DFT results

## Cd2GeAs4 in Pnma, interstitial F
a hydrogen-like model (on r2SCAN's band mass) results
remark: a hydrogen-like estimate
defect's acceptor level, above the valence-band top: 0.02 eV
defect's deepest level, from the nearer band edge: 0.02 eV

## Zr3Ir2Zn in Pmma
r2SCAN results
density: 11.09 g/cm³
energy above competing phases: 66 meV/atom
cohesive energy: 6.19 eV/atom
states at Fermi level: 0.39 per eV per atom

## RhO2 in P42/mnm
r2SCAN results
density: 7.18 g/cm³
energy above competing phases: -206 meV/atom
cohesive energy: 4.66 eV/atom
states at Fermi level: 0.44 per eV per atom
expt.: density = 7.19 g/cm³

## CdSc2Se4 in Fd-3m
the study of doping limits (r2SCAN+rVV10, against HSE06's band edges) results
n-type doping limit below the conduction-band bottom: -0.55 eV
p-type doping limit above the valence-band top: -0.17 eV
lower doping limit: -0.55 eV

## Mn4Ni15Pd in P4/mmm
r2SCAN results
shear modulus: 96 GPa
Young's modulus: 248 GPa

## Sr2NiWO6 in I4/m, neutral O vacancy
r2SCAN+U results
change of the net moment by a vacancy: 2 μB

## hexagonal Pd2Ge in P-62m
PBEsol results
density: 10.75 g/cm³
energy above competing phases: -67 meV/atom
states at Fermi level: 0.22 per eV per atom
expt.: density = 10.69 g/cm³ (Fe2P type, X-ray density)

## (111) Cu3Au-type TiIr3 surface
r2SCAN results
adsorption energy of whole H2O in r2SCAN: -0.80 eV

## CsBSe3 in P21/c
r2SCAN, without spin-orbit coupling, over all directions results
mean electron effective mass: 2.37 m_e

## Ga3Se4 in R-3m
r2SCAN+rVV10 results
net magnetic moment: 0.00 μB/atom

## rocksalt CeTe
r2SCAN+rVV10 results
net magnetic moment: 0.65 μB/atom

## Ag2HgSiTe2S2 in C2, (310) surface
r2SCAN+rVV10 results
surface energy: 0.41 J/m2